At the DFT (PBEsol) level, ordered Cd0.25Zn0.75S [#115] shows a volume of 20.5 Å3/atom.
At the DFT (PBEsol) level, ordered Mg0.5Zn0.5S0.5Se0.5 [#115] (biaxially strained by +2% in the (001) plane) shows a volume of 22.8 Å3/atom.
At the DFT (r2SCAN) level, Mo4Pt3Ag [#35] shows a volume of 15.3 Å3/atom.
At the SevenNet-0 (machine-learned potential) level, ScTaN2 [#160] shows a volume of 11.0 Å3/atom.
At the hybrid DFT (HSE06) level, Y2ZnAl [#225] shows a volume of 23.3 Å3/atom.
According to HSE06+D3, BiSF [#156] (remark: doubtful: it relaxed to a cell whose proportions differ from the given one's by over 8%) has a volume of 21.4 Å3/atom.
At the DFT (PBEsol) level, chalcopyrite CuBSe2 (biaxially strained by -4.5% in the (100) plane) shows a volume of 15.8 Å3/atom.
At the PET-OMat-S (machine-learned potential) level, SnCo3Ge2 [P6/mmm] shows a volume of 14.8 Å3/atom.
According to rVV10, Ta2CdCl6 [#12] has a volume of 24.1 Å3/atom.
According to PET-MAD-S 1.6 (machine-learned potential), FrBiCl6 [#148] has a volume of 31.5 Å3/atom.
According to DFT (LDA), Rh2CuAl3 [#164] has a volume of 12.9 Å3/atom.
At the CHGNet 0.3.0 (machine-learned potential) level, MgB2GeN4 [#121] (pressure: 8 GPa) shows a volume of 8.3 Å3/atom.